- clean C(001)-2×1 (diamond), neutral Al atom on C's site, 1.01 nm² slab cell: r2SCAN+rVV10 (remark: its electronic state is in doubt) mean length of the Al atom's bonds to the host (in the ninth atomic layer) 2.10 Å
- splitting of adsorbed AlH(CH3)2 into adsorbed Al(CH3)2 and one hydrogen adatom on Al-terminated Al3Ta(110) with aluminum predeposited at an areal density of 17.2 atoms/nm², simulation cell of 1.4 nm² in the surface plane: RPBE//rev-vdW-DF2 activation barrier from the adsorbed reactant 0.50 eV, reverse activation barrier from the separately adsorbed products 0.37 eV, energy of the transition state relative to the gas-phase reactant -0.09 eV, energy of the transition state less that on the clean surface, both relative to the gas 0.48 eV
- gas-phase reaction Mo(Me-amd)3 → Mo(Me-amd)2 + Me-amd, Me-amd: N,N'-dimethylacetamidinato: a collision-limit estimate on r2SCAN-D4//PBE0-D3(BJ) (remark: not checked against measurements) log10 of an upper bound on the high-pressure rate constant in s⁻¹ (200 °C) -16.7, log10 of an upper bound on the high-pressure rate constant in s⁻¹ (300 °C) -10.2, log10 of an upper bound on the high-pressure rate constant in s⁻¹ (400 °C) -5.6
- amorphous Ga-Zn oxide (Ga:Zn = 1:5), Zn atom (with a share of the trapped electrons; neighbours O at 2.02, 2.03 and 2.11 Å; nearest metal Zn at 2.51 Å; 1.54 Å from the defect) at an O vacancy (charge 0; the missing O was bonded to 1 Ga and 3 Zn; nearest metals Zn at 1.5 Å, Zn at 1.6 Å, Zn at 1.6 Å, Ga at 2.6 Å and Zn at 3.2 Å): r2SCAN ΔSCF (remark: not checked against measurements; a learned potential made the glass) core-level Zn 2p binding-energy shift (relative to its element's mean in the defect-free film) 0.00 eV
- CO on S's site in free-standing monolayer 1T-HfS2: HSE (remark: the same atoms are lower as another defect; not checked against measurements) formation energy when neutral (from graphite, O2 gas and α-S) 1.75 eV
- hydroxylated α-Al2O3(0001), with 15.3 bridging OH per nm², band of the O-H stretch of hydrogen-bonded OH bonded to two Al (the lower in wavenumber of 2 such; one mode per cell) at the reacting site after the step O-SiMe3* + AlMe3 → O-AlMe2* + SiMe4 (earlier: SiMe3(NMe2) binds at O-H and loses NMe2 as HNMe2), 1.4 nm² cell: rev-vdW-DF2 (remark: the product may have lower forms) mean length of the stretching bonds 0.979 Å
- ordered Hf0.5Zr0.5O2 (No. 7), Ga_Hf-W_Hf, ordered alloy, lowest-energy configuration for each charge state: DD-r2SCAN (remark: not checked against measurements) relaxation volume (charge +1, Fermi level at the valence band top) -6.2 Å³, relaxation volume (charge +1, Fermi level at the conduction band bottom) -4.0 Å³, slope of the formation energy with tensile biaxial strain in the (001) plane (charge +1, Fermi level at the valence band top) 80 meV/%, slope of the formation energy with tensile strain under uniaxial stress along [100] (charge +1, Fermi level at the valence band top) -41 meV/%
- SrRuO3/t-PbTiO3 (P4mm)/SrRuO3 (001) junction with RuO2-terminated electrodes at zero bias (short circuit), 17 cation planes thick, ending in PbO, cubic perovskite SrRuO3 strained to fit the film, abrupt single-domain model, with La in place of all the outermost cations at its top interface, polarized away from the top interface, at the interface that the polarization points away from: r2SCAN+rVV10 (remark: not checked against measurements) areal density of contacts from the film's O to the electrode's Ru 6.6 per nm², shortest length of contacts from the film's O to the electrode's Ru 1.99 Å, mean length of contacts from the film's O to the electrode's Ru 1.99 Å, areal density of contacts from the film's La to the electrode's O 26.6 per nm², shortest length of contacts from the film's La to the electrode's O 2.76 Å, mean length of contacts from the film's La to the electrode's O 2.76 Å